pyrite-type MgSe₂ (#205) was studied in DFT-r2SCAN, where its calculated widest gap near the Fermi level equals 2.076 eV and its calculated gap between filled and empty levels equals 2.076 eV.
A neutral As vacancy (VAs) (site 2 of 3) in In₅GaP₃As₃ (#8) (periodic cell with 36 atoms) was studied in DFT-r2SCAN (remark: doubtful), where its net spin moment of the cell equals 0.250 μB and its largest spin moment on one atom equals 0.027 μB.
A neutral Ta vacancy (VTa) (site 3 of 3) in ZrTa₅Mo₆ (#12) (24-atom cell, chemical potentials of the pure elements) was studied in DFT-r2SCAN, where its formation energy equals 4.87 eV.
Within DFT-PBEsol, the (001) face of FeAl (#74) (12.3 Å slab) is found to have a surface energy of 1.91 J/m².